Calculated properties

Q: What does r²SCAN+U give for Rb₂KCeF₆ (space group P2₁/c)?
A: The K NQCC (absolute value) is 1.15 MHz and the position of the highest-frequency peak in the potassium NQR spectrum is 0.581 MHz.

Q: What does r²SCAN+rVV10 give for Ba₂TiSeS₃ (space group Immm)?
A: The principal component of the electric field gradient at the barium site is -3.57 ×10²¹ V/m², the asymmetry parameter η of the Ba EFG tensor is 0.15, the Ba NQCC (absolute value) is 20.4 MHz, the position of the highest-frequency peak in the barium NQR spectrum is 10.2 MHz, the principal component of the electric field gradient at the titanium site is 1.45 ×10²¹ V/m² and the asymmetry parameter η of the Ti EFG tensor is 0.42.

Task: estimate the r²SCAN+rVV10 result for RbNaAsH (space group P3m1).
Answer: formation energy -0.45 eV atom⁻¹

Q: What does r²SCAN+rVV10 give for beta-CuSe?
A: The DOS at the Fermi level is 0.42 per eV per atom.